{"formula": "Ca2Ag3Au", "sg": "R-3m", "xc": "PET-OMat-S (machine-learned potential)", "incompressibility [GPa]": 53}
{"formula": "Br₆GeSr", "sg": "No. 225", "xc": "HSE06", "VRH Poisson's ratio": 0.363}
{"formula": "AuInNiSn", "sg": "No. 156", "xc": "PET-OMat-S (machine-learned potential)", "ΔHf [eV per atom]": -0.21}
{"formula": "ordered Ba₀.₅Sr₀.₅Al₂", "sg": "No. 216", "xc": "HSE06", "ΔHf [eV per atom]": -0.24}
{"formula": "Ti5Ag3", "sg": "P-4m2", "xc": "PET-OMat-S (machine-learned potential)", "ΔHf [eV per atom]": 0.05}
{"formula": "Y3AuAl3Si2", "sg": "P-62m", "xc": "PBEsol", "volume [Å³/atom]": 19.3}
{"formula": "Zn6S5Se", "sg": "P3m1", "xc": "PBEsol", "remark": "without LO-TO splitting", "highest Γ-point phonon frequency [cm⁻¹]": 336}
{"formula": "Al₂GaPSb₂", "sg": "No. 44", "xc": "r2SCAN", "volume [Å³/atom]": 26.0}